Simulation summary

Bi1 Cu2 F4 S2 Sb1 [Amm2, no. 38] by vdW-DF3-opt1 (remark: doubtful) -> orientationally averaged effective hole mass (harmonic average) 0.718 mₑ